VPt2Se4Te2 (C2/m); rVV10; ΔEf -0.33 eV/atom
Sn2S3Se (Pmn21); r2SCAN+rVV10 (remark: doubtful: it includes the strain energy of another functional's geometry); ΔEf -0.56 eV/atom
Ga4AlN4As (R3m); PET-OMAD-S (machine-learned potential); ΔEf -0.48 eV/atom
ZrTiZn intermetallic (I4mm, #107); PBEsol; ΔEf -0.15 eV/atom
gallium phosphide; MS-B86bl; ΔEf -0.41 eV/atom; vs experiment: formation enthalpy -0.5312 eV/atom (cubic, 298 K)
Ca3Al2Te6 (R3); PET-OMAD-S (machine-learned potential); ΔEf -0.85 eV/atom
GeHfO4 (Cmmm, #65); r2SCAN; ΔEf -2.71 eV/atom
CuAg intermetallic (P-6m2, #187); r2SCAN; ΔEf 0.16 eV/atom